When AtGdSe (Pmmn) is calculated with r²SCAN+rVV10, the mean atomic spin moment of gadolinium including its induced spin density is 7 Bohr magnetons.

We ran r²SCAN+rVV10 on Bi2Cd (Pnnm) and found that its Cd 4d partial density of states at the Fermi level per eV per Cd atom is 0.018, its Bi 6s partial density of states at the Fermi level per eV per Bi atom is 0.033 and its Bi 6p partial density of states at the Fermi level per eV per Bi atom is 0.57.

When GaNaO5U (C2/c) is calculated with HSE06, the calculated smallest direct band-gap energy E_g,dir is 3.87 eV, the calculated electronic band gap E_g with SOC included is 3.47 eV and the calculated smallest direct gap including spin–orbit coupling (SOC) is 3.47 eV.

We ran r²SCAN+rVV10 on SnSbSe2 (P21/m) and found that its shear modulus is 14.4 GPa, its E-modulus is 36.8 GPa, its Poisson coefficient is 0.28, its ρ is 5.88 g/cc, its bulk modulus of elasticity is 27.4 GPa and its universal elastic anisotropy (A_U) is 0.63.

We ran r2SCAN on Hf2NPdTi (P4/mmm) and found that its 5d-projected electron count per Hf site in the occupied bands is 2.8, its hafnium 5d band centre (filled states only, Fermi level at zero) is -2.52 eV, its 3d-projected electron count per Ti site in the occupied bands is 2.7, its titanium 3d band centre (filled states only, Fermi level at zero) is -1.92 eV, its 4d-projected electron count per Pd site in the occupied bands is 9.1 and its palladium 4d band centre (filled states only, Fermi level at zero) is -3.46 eV.

When BaO16Ti8 (P-1) is calculated with r²SCAN+U, the stiffness matrix element C45 is -0.3 GPa, the stiffness matrix element C46 is -0.5 GPa and the stiffness matrix element C56 is -7.3 GPa.

When IrK2Nd2O7 (R-3c) is calculated with r2SCAN, the total mag. moment w/o 4f contribution is 0.00 μB per formula unit.

When PtS2Te3Y6 (C2/m) is calculated with r²SCAN+rVV10, the density of states at the Fermi energy is 0.33 per eV per atom.

When AsEu4Se3 (I4/mmm) is calculated with r²SCAN+rVV10, the optical dielectric constant (real part, 633 nm) is 6.0 and the ε_2 at 633 nm is 2.8.

We ran r2SCAN on Al2CaIn2Ir (Pmma) and found that its ε_2^inter(0.5 eV) is 30, its ε_2^inter(0.75 eV) is 19, its ε_2^inter(1 eV) is 16, its ε_2^inter(1.25 eV) is 10, its ε_2^inter(1.5 eV) is 16 and its ε_2^inter(2 eV) is 27.

We ran r2SCAN on PRhY2 (Amm2) and found that its calculated energy gap is 0.0 eV.

We ran r2SCAN on EuMoO4 (europium(II) molybdate) (I4_1/a) and found that its stiffness matrix element C11 is 144 GPa, its stiffness matrix element C12 is 70.5 GPa, its stiffness matrix element C13 is 46.4 GPa, its stiffness matrix element C33 is 118 GPa, its stiffness matrix element C44 is 38.3 GPa and its stiffness matrix element C66 is 48.9 GPa.

We ran r²SCAN+rVV10 on Ba6AsN2Br3 (C2/m) and found that its V/N is 32 Å^3/atom.

We ran r²SCAN+U+rVV10 on Br3CoNa (Ama2) and found that its shortest Co–Br distance is 2.37 Å and its shortest Na–Br distance is 2.87 Å.

When Zr8FeIr3 (C222) is calculated with r2SCAN, the V/N is 20 Å^3/atom.

We ran r2SCAN on B10NiTh2 (Pbam) and found that its small-sphere absorption in water over the 400–700 nm range is 17 μm²/μm³ and its small-sphere absorption in water over the 700–1350 nm range is 8.0 μm²/μm³.

When Hg2Co2O2(SO4)2·H2O (Pbcm) is calculated with r²SCAN+U, the calculated energy gap is 2.4 eV.

We ran r²SCAN+rVV10 on Bi2Na3Te6Y (C2/m) and found that its mean Bader effective charge Q_B of Na is 0.85 e, its mean Bader effective charge Q_B of Y is 1.88 e, its mean Bader effective charge Q_B of Bi is 0.90 e and its mean Bader effective charge Q_B of Te is -1.04 e.

We ran r2SCAN on Ba2IrRhSn4 (Amm2) and found that its B_0 is 62 GPa.

When BiLa4Se3 (Pmmm) is calculated with r²SCAN+rVV10, the La 5d partial density of states at the Fermi level per eV per La atom is 0.79, the La 4f partial density of states at the Fermi level per eV per La atom is 0.19, the Bi 6s partial density of states at the Fermi level per eV per Bi atom is 0.004, the Bi 6p partial density of states at the Fermi level per eV per Bi atom is 0.12 and the Se 4p partial density of states at the Fermi level per eV per Se atom is 0.058.

We ran HSE06 on Ba2FN (R3m) and found that its calculated smallest direct band-gap energy E_g,dir is 2.48 eV and its calculated electronic band gap E_g with SOC included is 2.39 eV.

We ran r2SCAN on SnSr2 (Pnma) and found that its energy separation between the two highest valence bands is 0.11 eV.

When NbFe4Rh (F-43m) is calculated with r2SCAN, the site-projected magnetic moment of Nb is -0.72 Bohr magnetons, the site-projected magnetic moment of Fe is 2.64 Bohr magnetons and the site-projected magnetic moment of Rh is 0.78 Bohr magnetons.

We ran r2SCAN on MnCoAl2 (P4/mmm) and found that its hyperbolic bandwidth is 0.00 eV and its ⟨ε_2^inter⟩ (800–2500 nm) is 23.

When FeK3O3 (C2/m) is calculated with r²SCAN+U, the electron effective mass m_n* (density of states) is 0.88 m_e, the electron effective density of states (Nc) at 300 K is 2.1e+19 per cm³, the gap to the next-higher conduction band in the same spin channel is 0.51 eV, the valence-band hole effective mass is 11 m_e, the hole DOS effective mass is 8.8 m_e and the effective density of states at the valence band edge at 300 K is 6.5e+20 per cm³.

We ran r2SCAN on AuSb2Zn (Cm) and found that its Au 5d partial density of states at the Fermi level per eV per Au atom is 0.097, its Zn 3d partial density of states at the Fermi level per eV per Zn atom is 0.010, its Sb 5s partial density of states at the Fermi level per eV per Sb atom is 0.036 and its Sb 5p partial density of states at the Fermi level per eV per Sb atom is 0.50.

When 6H hexagonal perovskite caesium nickel fluoride is calculated with r²SCAN+U, the J_s is 0.10 T. When CsNiF3 (phase not stated) is measured, the saturation moment per atom is 0.12 μB (4.2 K, not the form ordering near 2.7 K).

We ran r²SCAN+rVV10 on C10H18N8NiO2 (P-1) and found that its Pugh's ratio B/G is 2.18, its longitudinal sound velocity is 3.71 km/s, its transverse speed of sound is 1.98 km/s, its average speed of sound is 2.21 km/s, its Θ_D is 325 K and its theoretical minimum κ_L is 1.0 W/(m·K).

We ran r2SCAN on Fe3Ru2V4 (P-3m1) and found that its shear modulus is 89.6 GPa, its E-modulus is 234 GPa, its Poisson coefficient is 0.30, its ρ is 8.26 g/cc, its bulk modulus of elasticity is 198 GPa and its universal elastic anisotropy (A_U) is 0.10.

We ran r²SCAN shifted to the HSE06 gap on NiOSSn (P-1) and found that its refractive index at 589 nm for light polarized at 30° to a is 3.74, its real part of the refractive index at 589 nm with the electric field 30° off the b axis is 3.99 and its refractive index (589 nm, 26° from c) is 4.76.

When CeMo2O9Sb (C2/c) is calculated with r²SCAN+U, the V/N is 17 Å^3/atom.

We ran r²SCAN shifted to the HSE06 gap on Dy2K3O6Tm (C2/m) (remark: 4f levels left out) and found that its direct optical absorption onset E_onset at 1 μm⁻¹ is 5.76 eV, its calculated offset of the absorption onset above the band gap is 0.18 eV, its direct optical absorption onset E_onset at 10 μm⁻¹ is 5.89 eV, its α at 589 nm (direct transitions only) is 0.00 per μm and its limiting efficiency of a 0.5-micrometre-thick solar cell based on the direct absorption spectrum is 0.0 %.